DFT results

## Ce3Au3Bi4 (space group I-43d, No. 220), at a temperature of 600 K
r²SCAN+rVV10 results
upper cut-off frequency enclosing 50% of the integrated spectral thermal conductivity κ(ω): 22 cm^-1
upper cut-off frequency enclosing 90% of the integrated spectral thermal conductivity κ(ω): 45 cm^-1

## SrMo3O6(PO4)2 (space group P2_1/m, No. 11), at a temperature of 600 K
r²SCAN+U results
upper cut-off frequency enclosing 50% of the integrated spectral thermal conductivity κ(ω): 59 cm^-1

## germanium dioxide (GeO2) (space group I-4m2, No. 119), at a temperature of 300 K
r2SCAN results
upper cut-off frequency enclosing 50% of the integrated spectral thermal conductivity κ(ω): 59 cm^-1
upper cut-off frequency enclosing 90% of the integrated spectral thermal conductivity κ(ω): 156 cm^-1

## anhydrite (calcium sulfate) (space group Cmcm, No. 63), at a temperature of 300 K
r2SCAN results
upper cut-off frequency enclosing 50% of the integrated spectral thermal conductivity κ(ω): 91 cm^-1
upper cut-off frequency enclosing 90% of the integrated spectral thermal conductivity κ(ω): 192 cm^-1

## Pd(NO3)2 (space group P21/c), at 300 K
r²SCAN+rVV10 results
upper cut-off frequency enclosing 50% of the integrated spectral thermal conductivity κ(ω): 55 cm^-1
upper cut-off frequency enclosing 90% of the integrated spectral thermal conductivity κ(ω): 151 cm^-1

## SrB5O7F3 (space group Cmc2_1, No. 36), at a temperature of 600 K
r2SCAN results
upper cut-off frequency enclosing 50% of the integrated spectral thermal conductivity κ(ω): 81 cm^-1

## gunningite (ZnSO4·H2O), at a temperature of 300 K
r2SCAN results
upper cut-off frequency enclosing 90% of the integrated spectral thermal conductivity κ(ω): 197 cm^-1

## alpha-calcium nitride, at a temperature of 300 K
r2SCAN results
upper cut-off frequency enclosing 50% of the integrated spectral thermal conductivity κ(ω): 56 cm^-1
upper cut-off frequency enclosing 90% of the integrated spectral thermal conductivity κ(ω): 138 cm^-1

## Ca3Ga2Si3O12 (space group Ia-3d, No. 230), at a temperature of 600 K
r2SCAN results
upper cut-off frequency enclosing 50% of the integrated spectral thermal conductivity κ(ω): 65 cm^-1
upper cut-off frequency enclosing 90% of the integrated spectral thermal conductivity κ(ω): 217 cm^-1

## CuRhF6 (space group R-3, No. 148), at a temperature of 600 K
r2SCAN results
upper cut-off frequency enclosing 50% of the integrated spectral thermal conductivity κ(ω): 77 cm^-1
upper cut-off frequency enclosing 90% of the integrated spectral thermal conductivity κ(ω): 179 cm^-1

## Cu3VO6 (space group Cmc2_1, No. 36), at a temperature of 300 K
r2SCAN results
upper cut-off frequency enclosing 90% of the integrated spectral thermal conductivity κ(ω): 256 cm^-1

## NaBaP3O9 (space group P2_12_12_1, No. 19), at a temperature of 300 K
r2SCAN results
upper cut-off frequency enclosing 90% of the integrated spectral thermal conductivity κ(ω): 97 cm^-1

## thenardite (sodium sulfate), at a temperature of 300 K
r2SCAN results
upper cut-off frequency enclosing 50% of the integrated spectral thermal conductivity κ(ω): 70 cm^-1
upper cut-off frequency enclosing 90% of the integrated spectral thermal conductivity κ(ω): 168 cm^-1

## holmium gallium garnet (Ho3Ga5O12) (space group Ia-3d, No. 230), at a temperature of 300 K
r2SCAN results
upper cut-off frequency enclosing 50% of the integrated spectral thermal conductivity κ(ω): 46 cm^-1
upper cut-off frequency enclosing 90% of the integrated spectral thermal conductivity κ(ω): 86 cm^-1

## tetragonal strontium magnesium tungstate, at a temperature of 300 K
r2SCAN results
upper cut-off frequency enclosing 50% of the integrated spectral thermal conductivity κ(ω): 141 cm^-1
upper cut-off frequency enclosing 90% of the integrated spectral thermal conductivity κ(ω): 422 cm^-1

## Dy2Zn(SO4)2(TeO3)2 (space group P-1, No. 2), at a temperature of 300 K
r2SCAN results
upper cut-off frequency enclosing 90% of the integrated spectral thermal conductivity κ(ω): 163 cm^-1